{"compound": "α-cristobalite SiO2(101) with an F coverage of 4.9 nm⁻²", "system": "ligand transfer F* + BI3 → I* + BFI2, which hands I to a top Si atom (originally bonded to 3 O and 1 F), surface unit cell of 1.63 nm²", "method": "ωB97M-V//r2SCAN+rVV10", "remark": "r2SCAN+rVV10 missed its lab check on barriers", "activation barrier (from the adsorbed state) [eV]": 1.44, "transition-state energy (relative to the separated reactants) [eV]": 0.98, "reverse barrier (from the adsorbed products) [eV]": 1.53, "overall barrier (largest rise from any state to a later one, desorption included) [eV]": 1.44}